{"compound": "Li₂MgBr₄", "space_group": "Cmmm, orthorhombic", "system": "bromine self-interstitial, in the growth that favours it most", "method": "r2SCAN with HSE06 band edges", "defect formation energy E^f for a mid-gap Fermi level [eV]": 3.56}